Computed values

## Mo at the coincidence interface of Ru(0001) with Ti-terminated TiN(111), most stable site, one solute atom per 1.01 nm², matched at 16:13 surface cells, rotated by 13.9°, TiN strained by 0.3% and 0.3%
DFT (r2SCAN) results
remark: an idealized interface, with no sites tried inside the TiN
r_min(Mo–Ru) measured from the solute: 2.63 Å
Bader charge of the molybdenum solute: 0.86 e
Hirshfeld magnetic moment on the Mo solute atom: 0.00 μ_B
Voronoi volume of the Mo solute: 13.7 Å³